{"compound": "O vacancy in the interfacial region of orthorhombic Hf0.5Zr0.5O2(100) on amorphous Al2O3", "system": "interface 1 + 5.9 Å into o-Hf0.5Zr0.5O2, 1 hafnium + 2 zirconium neighbours", "method": "HSE06 hybrid DFT", "remark": "one site in one model; this method missed its lab check", "trap energy above the o-Hf0.5Zr0.5O2 valence band maximum, 0/-2 transition [eV]": 5.03, "E_C − ε(0/-2) for orthorhombic Hf0.5Zr0.5O2 [eV]": 0.53, "E(0/-2) − E_V, with E_V of amorphous Al2O3 [eV]": 4.82, "thermodynamic transition level (0/-2), energy below the conduction band minimum of amorphous Al2O3 [eV]": 0.62}